Within HISS, an O vacancy with added N near the interface of amorphous HfO2 on amorphous SiO2 (1.2 Å into the amorphous HfO2 from interface 1) (remark: one site in one model; a metastable level in HSE06; the same calculation in HSE06 missed its lab check) is found to have a 0/-1 trap level above the valence band edge of amorphous HfO2 of 2.62 eV.
V_O near the a-HfO2/a-Al2O3 interface (0.1 Å into the amorphous Al2O3 from interface 1) was studied in HISS (remark: one site in one model; a metastable level in HSE06; the glass itself may hold the carrier; the same calculation in HSE06 missed its lab check), where its 0/-1 trap level above the valence band edge of amorphous HfO2 equals 5.50 eV.